Simulation summary

According to r²SCAN+rVV10, the ligand transfer F* + Ti(NMe2)4 → NMe2* + TiF(NMe2)3, which hands NMe2 to a top Hf atom (originally bonded to 6 F) on HfF4(100) (lateral cell area of 1.52 nm²) has an interatomic N-Hf distance in the activated complex (bond made by the reaction) of 2.05 Å, an interatomic Ti-F distance in the activated complex (bond made by the reaction) of 2.09 Å, a r(Ti-N) at the TS, bond broken of 3.03 Å, a r(F-Hf) at the TS, bond broken of 2.02 Å and a lower bound on the imaginary frequency of the first-order saddle point of 77 cm-1.